Simulation summary

| formula | symmetry | case | theory | remark | result |
|---|---|---|---|---|---|
| La2Cu2Au3 | C2/m | under 1 GPa | r2SCAN meta-GGA | - | density of states within about 0.2 eV of the Fermi energy 0.561 states/eV per atom |
| Ti3Pt3Ge2Si | Imm2 | +1.6% (001) biaxial strain | DFT (PBEsol) | - | atomic volume 17 Å³ per atom |
| W2ZnC | R-3m | - | DFT-LDA | doubtful: it includes the strain energy of another functional's geometry | heat of formation 0.2 eV per atom |
| Sn5Si10C | P3m1 | - | DFT (PBEsol) | - | density of states within about 0.4 eV of the Fermi energy 0.186 states/eV per atom |